Computed values

PBEsol run on anti-B-sesquioxide-type Mg3N2 (space group C2/m), (001) surface, 10.6 Å film finished: work function = 3.57 eV
PBEsol run on Sc₃Pd₂ (space group P4/mmm, no. 123), (110) surface plane, 6.9 Å thick film finished: work function = 3.53 eV
PBEsol run on TaFePt2 (space group I4/mmm), (100) surface, 3.8 Å film finished: work function = 4.89 eV
SOGGA run on MgNi4P2 (space group R-3m), (11-20) surface, 7.5 Å film finished: work function = 4.40 eV
HSE03 run on TiNb₃CN₃ (space group R3m, no. 160), (11-20) surface plane, 6.2 Å thick film finished: work function = 3.49 eV
r²SCAN run on Pd₅Au₇ (space group C2/m, no. 12), (100) surface plane, 12.8 Å thick film finished: work function = 5.18 eV
r2SCAN+D3(BJ) run on PtV₂S₆ (space group C2/m, no. 12), 2D slab, thickness of 2 layers finished: work function = 5.64 eV
BEEF-vdW run on ScNiAl₄ (space group P2₁/m, no. 11), (110) surface plane, 7.6 Å thick film finished: work function = 4.25 eV
rev-vdW-DF2 run on Ba4AgGe (space group C2/c), (001) surface, 12.3 Å film finished: work function = 2.49 eV
PBEsol run on NiSnSb (space group Pmn2₁, no. 31), (010) surface plane, 10.9 Å thick film finished: work function = 4.40 eV
HSE06 run on Sn (space group Pa-3, no. 205), (110) surface plane, 6.4 Å thick film (remark: doubtful: the cells may differ in a second way, such as a distortion that only some of them made, so their differences needn't come from the stated change) finished: work function = 4.25 eV [measured: Sn (phase not stated): work function 4.42 eV (polycrystal, less well substantiated, contact potential difference)]
r²SCAN run on Ca₂PtAs₂, (001) slab, ~10 Å thick, indexed on the ordered crystal's axes, outermost As replaced by P finished: work function = 4.09 eV
r2SCAN+rVV10 run on MgPtGa₃ (space group I4mm, no. 107), (100) surface plane, 7.6 Å thick film finished: work function = 3.89 eV
r2SCAN+rVV10 run on IrRhCoAl₃ (space group P4mm, no. 99), (110) surface plane, 4.2 Å thick film (remark: doubtful: the k-mesh, or the interpolation on it, may be too coarse) finished: work function = 4.87 eV
LDA run on CrIr2Rh (space group Ama2), (100) surface, 8.5 Å film (remark: doubtful) finished: work function = 5.62 eV
vdW-DF3-opt2 run on W2RuNi, (100) film, about 8 Å thick ({110} on the underlying tetragonal axes), with Ir for the outermost Ni finished: work function = 5.09 eV
r2SCAN+SOC run on NbW₄S₅Se₅, 2D slab (remark: doubtful) finished: work function = 5.62 eV
r2SCAN+SOC run on CaZnSn (space group Pnma, no. 62), (001) surface plane, 15.9 Å thick film (remark: doubtful) finished: work function = 2.46 eV
rMS-RPBEl run on Sc₃AgIn₂ (space group P4/mmm, no. 123), (110) surface plane, 7.1 Å thick film finished: work function = 3.68 eV
HSE06 run on Zr2CoSi2 (space group C2/m), (010) surface, 3.8 Å film finished: work function = 4.20 eV
HSE06 run on LaPt₂Ge (space group Pnma, no. 62), (001) surface plane, 8.8 Å thick film finished: work function = 3.24 eV
r2SCAN+rVV10 run on AgAl₃ (space group Pmmn, no. 59), (010) surface plane, 4.0 Å thick film finished: work function = 4.56 eV
r²SCAN run on Sc₃Rh₂Al (space group P4/mmm, no. 123), (110) surface plane, 6.8 Å thick film finished: work function = 4.01 eV
r²SCAN run on Zr₄CuC₂N (space group R-3m, no. 166), (11-20) surface plane, 6.6 Å thick film finished: work function = 2.93 eV